We ran HSE06 on CsIF2 (space group R-3m) and found that its V/N is 34.0 A^3/atom.